{"compound": "Zr2AgAuZn4", "space_group": "Amm2", "method": "HSEsol", "remark": "doubtful: it includes the strain energy of another functional's geometry", "energy of mixing ΔE_mix (reference states: ZrAuZn2 and ZrAgZn2, both in space group Cmcm) [meV per atom]": 2.428}